Simulation summary

a-Si:H with 10 at.% H (H12Si108 model), reaction Si-H + HCl → Si-Cl + H2 of one molecule with one Si-H bond, at one 1.5 Å bond picked for a low product, with the attacked Si bonded to 1 H and 3 Si, and the leaving H to 1 Si, in the product by r2SCAN+rVV10 (remark: a learned potential made the glass) → QTAIM charge of the attacked Si center 0.53 e, Bader charge of the molecule-derived Cl -0.77 e
free-standing ZrO2 slab (parent phase: monoclinic P21/c, orientation: (001), cation layers: 6), 2 La_Zr and 1 V_O in a bare 2×1 cell of 54 Å², dopants in the first subsurface cation layer by r2SCAN+rVV10 (remark: not checked against measurements; includes a lasting rearrangement of the host) → La dissolution energy from hexagonal-phase La2O3, with monoclinic ZrO2 as by-product -0.210 eV per La, vacuum-level step change ΔΔE_vac (doped minus undoped, dopant side minus opposite side) -0.51 eV
Si(111), with one OH on each top Si atom, ordered monolayer of the aminosilane C10H17NSi (O-H* + R-SiMe2(NMe2) → O-SiMe2R* + HNMe2, R = phenyl), 2.61 × 10¹⁴ molecules/cm², 2 per cell by optB88-vdW on rev-vdW-DF2 geometries (remark: this kind of calculation missed its lab check; such changes were mostly too negative) → work function change upon coating (vacuum level shift, no band bending) -0.11 eV
NH2/NH-terminated a-Si3N4 (4.3 NH2 nm⁻², 4.3 NH nm⁻²), etch step (*N)3Si(NH2) + HF(g) + H2O(g) → (*N)2SiF(NH2) + *NH + H2O(g) (HF breaking the Si-N back bond, with H2O as the proton's relay), Si site with initial Si-N bond lengths of 1.72, 1.75, 1.77 and 1.77 Å, cleavage of the 1.77 Å bond, 1.16 nm² surface cell by transition-state theory on RPBE//r2SCAN+rVV10 (remark: r2SCAN+rVV10 missed its lab check on barriers; a higher saddle may lie on the way; a lower path may exist; a proton is already shared or passed in the adsorbed state; its edge-sharing tetrahedra may be unusually reactive; one patch of a glass that a learned potential made; one site of one small amorphous model; the surface is metastable, as it has a lower form) → base-10 logarithm of the first-order rate constant in s⁻¹ for reaction of the adsorbed reactant at 25 °C -20.7, base-10 logarithm of the first-order rate constant in s⁻¹ for reaction of the adsorbed reactant at 250 °C -6.2, base-10 logarithm of the first-order rate constant in s⁻¹ for reaction of the adsorbed reactant at 600 °C 1.6
TiB2 (No. 191), vacancy-mediated zinc diffusion, Ti-site species + V_Ti pair, chemical-potential range cut off by elemental precipitation or spontaneous vacancies, stability against other compounds not imposed by r²SCAN (remark: this method missed its lab check; may not be converged with the cell's size; an upper bound; diffusion in real samples may be far faster) → diffusion activation energy at the equilibrium vacancy concentration under Ti-rich conditions 10.36 eV, diffusion activation energy at the equilibrium vacancy concentration under B-rich conditions 6.99 eV
bare Ru(0001), band of the rock of CH3 bonded to N (mixed with the antisymmetric N-C stretch of CH3 bonded to N; the 3rd highest in wavenumber of 3 such; 2 modes per cell) at the reacting site before the step SiMe3* → SiMe2* + Me* (earlier: SiMe3(NMe2) dissociates at its bond to NMe2), 1.0 nm² cell by GGA-PBEsol (remark: such values missed their lab check in r2SCAN+rVV10) → harmonic vibrational frequency (intensity-weighted average) 1013 cm-1
amorphous Ga2O3 (a-Ga2O3), O atom (bonded to 3 Ga; 2.45 Å from the defect) (the lower in coupling of 2 such) at an O vacancy holding one H (charge -1; as H on metal; the missing O was bonded to 3 Ga; nearest metals Ga at 1.7 Å, Ga at 1.9 Å, Ga at 2.1 Å, Ga at 3.1 Å and Ga at 3.3 Å) by r²SCAN (remark: such values missed their lab check; a learned potential made the glass; metals trap two of the electrons; includes a lasting rearrangement of the glass) → C_Q(¹⁷O) 5.26 MHz, quadrupolar asymmetry parameter ηQ 0.65
near-surface diffusion of N away from the bulk in Al/Ni-terminated NiAl(110), surface coverage of 5.7 N atoms per nm², 4 per supercell, most weakly adsorbed atom going from its most favorable site no deeper than 2.15 Å to its most favorable surface site, the rest left on the surface by BEEF-vdW + harmonic transition-state theory on rescaled rev-vdW-DF2 geometries and vibrations (remark: not checked against measurements) → log10 k (k in s⁻¹) at 200 °C 3.0, log10 k (k in s⁻¹) at 300 °C 4.7, log10 k (k in s⁻¹) at 400 °C 6.0
Be in place of Ga at the 180° domain wall on (21-30) in wurtzite GaN, an IDB* with a kink every 2½ cells, whose step moves those kinks, charge -1, one defect per 87 Å² of wall by PBEsol on r2SCAN+rVV10 geometries (remark: not checked against measurements; uncorrected for its images' field, which can attract the wall) → defect–domain-wall binding energy (positive = attractive) 0.128 eV, absolute domain-to-domain energy difference of the defect 0.000 eV
gaseous Cu(nacnac)(CNMe), name: (N,N'-dimethyl-2,4-pentanediiminato)(methyl isocyanide)copper by binary-encounter-Bethe (BEB) theory on Hartree-Fock orbitals with an ωB97M-V threshold (remark: not checked against measurements) → electron-impact ionization rate constant (Maxwellian EEDF, Te = 2 eV) 1.9e-15 m³/s, electron-impact ionization rate constant (Maxwellian EEDF, Te = 3 eV) 9e-15 m³/s, electron-impact ionization rate constant (Maxwellian EEDF, Te = 5 eV) 4.3e-14 m³/s, electron-impact ionization rate constant (Maxwellian EEDF, Te = 10 eV) 2e-13 m³/s
S vacancy with added F near the interface of h-BN on monolayer MoS2, 1.5 Å from interface 1, on the MoS2 monolayer side by HSE06+D3(BJ) (remark: one site in one model; this method missed its lab check) → A_iso(95Mo) of the atom with the highest spin population, q = 0 56.4 MHz
α-cristobalite SiO2(101) with 4.9 single silanols per nm², loss peak (mostly the Si-O stretch of O bonded to Mg and Si; the lower in wavenumber of 2 such) in the infrared difference spectrum (after less before, reacting groups only, field normal to the surface, 20 cm-1 line width) of the step Mg-O-H* + Hf(NMe2)4 → Mg-O-Hf(NMe2)3* + HNMe2 (earlier: MgCp2 binds at O-H and loses Cp as CpH, then H2O replaces the grafted group's Cp with OH, releasing CpH), 1.6 nm² cell by r2SCAN+rVV10 (remark: such values missed their lab check in r2SCAN+rVV10; other bonds also changed, which the equation doesn't show; the product may have lower forms) → harmonic vibrational frequency 1054 cm-1